DFT results

When tetragonal (P42/nmc) HfO2 with Ca on 6.25% of the cation sites and W on 6.25% of the cation sites (stress-free, one quasi-random Hf28Ca2W2O64 cell) is calculated with r2SCAN+rVV10 (remark: the tetragonal cell is distorted, and is tetragonal only on average), the mean Bader charge on Ca atoms is 1.59 e, the mean Bader charge on Hf atoms is 2.74 e, the mean Bader charge on W atoms is 3.14 e and the mean Bader charge on O atoms is -1.35 e.